An ordered substitutional alloy with Si occupying 1/16 of the Ru sites in Ru [P6_3/mmc] (neutral Ru15Si supercell, space group P-6m2) was studied in r2SCAN meta-GGA (remark: good to about 1 Å³), where its ΔV per Si atom vs. the undoped host equals -1.0 Å3.